First-principles data

ordered GeAs$_{0.25}$P$_{0.75}$ in #107, P = 9 GPa by r2SCAN → near-Fermi-level density of states (DOS, window half-width ≈ 0.2 eV) 0.178 states/eV per atom
AsPO$_2$F$_2$ in #1 by rVV10 (remark: doubtful) → mean As–neighbor distance (3 nearest neighbors) 1.847 angstrom
silver indium telluride in #121, biaxial ε$_∥$ = -1%, (110) plane by r2SCAN → unit cell dimension a 6.335 angstrom, cell length c 13.73 angstrom, crystal density 5.760 g/cm^3, average nearest-neighbor distance 2.680 angstrom, shortest In–neighbor distance in the first coordination shell 2.849 angstrom, maximum distance from In to its first-shell neighbors 2.858 angstrom; vs experiment: unstrained AgInTe2 (chalcopyrite, I-42d): density = 6.08 g/cm³
ordered In$_{0.4}$Al$_{0.6}$N in #160, P = 20 GPa by HSE06 → calculated minimum direct band gap 2.330 eV
SrB2SiO6 in R-3 by PBEsol → effective mass of electrons 1.65 m0
ZrNiGe in #129 by HSE06 (remark: doubtful: it includes the strain energy of another functional's geometry) → formation enthalpy -0.83 eV/atom
RhCu in #129 by r2SCAN → room-temperature resistivity 13.8 micro-ohm cm
Ti$_3$GeO$_8$ in #21 by optB88-vdW → mixing energy relative to TiO$_2$ and GeO$_2$ in the I41/amd structure 6.547 meV per atom
Ba$_2$Al in #139 by HSE06 → volume per atom 45.7 Å3/atom
HfVAl$_2$ in #123 by MACE-MPA-0 (machine-learned potential) → lowest q = 0 optical phonon frequency ν$_{opt}$ (minus sign if imaginary) 129.8 cm⁻¹
SrRu$_2$O$_6$ in #162, biaxial ε$_∥$ = -0.8%, (10$\bar{1}$0) plane by r2SCAN+rVV10 → volume per atom 13.3 Å3/atom
Sc$_2$AsSe in #12 by HSE06 → near-Fermi-level density of states (DOS, window half-width ≈ 0.4 eV) 0.348 states/eV per atom
MgTl$_2$Se$_4$ in #166 by HSE06+D3(BJ) → calculated band-gap energy 0.66 eV
BaMg$_2$O$_3$ in #71, P = 8 GPa by PBEsol → lowest q = 0 optical phonon frequency ν$_{opt}$ (minus sign if imaginary) 127.4 cm⁻¹, lattice thermal conductivity at room temperature, averaged over x, y and z 13.61 W/m·K, κ$_l$,avg (300 K, no isotope scattering) 13.91 W/m·K
Pd$_3$Zn in #139 by WC → near-Fermi-level density of states (DOS, window half-width ≈ 0.2 eV) 0.879 states/eV per atom, mean carrier speed at the Fermi energy 2.574 10⁵ m/s
LaSc$_2$In$_2$N$_5$ in #12 by LDA → volume per atom 12.8 Å3/atom
TiGeO4 in P21/c by r2SCAN → volume per atom 9.9 Å3/atom
ordered Sn$_{0.75}$Ge$_{0.25}$O$_2$ in #115, (110) in-plane biaxial strain of +2%, no out-of-plane cell relaxation by GW (G0W0 from r2SCAN) → calculated minimum direct band gap 3.177 eV
ordered Ta$_{1.5}$Nb$_{0.5}$W in #35 by r2SCAN+rVV10 → volume per atom 17.1 Å3/atom
TaMoRu3Co3 in P4mm, tetragonal by r2SCAN → formation enthalpy 0.00 eV/atom
ScTiNi$_4$Al$_2$ in #123 by WC → calculated band-gap energy 0.00 eV
Sc3HfNb2P6 in C2/m by r2SCAN → crystal density 5.389 g/cm^3, average nearest-neighbor distance 2.555 angstrom, unit cell dimension a 6.303 angstrom, lattice constant b 11.03 angstrom, cell length c 6.435 angstrom, β (conventional cell) 109.3 °
Ta$_2$WO$_8$ in #8, (001) in-plane biaxial strain of +2.25%, no out-of-plane cell relaxation by HSE06 (remark: doubtful: the cell isn't fully relaxed; without LO-TO splitting) → highest Γ-point phonon frequency 926 cm⁻¹
Si$_5$C in #187 by PET-OMAD-S (machine-learned potential) → volume per atom 16.5 Å3/atom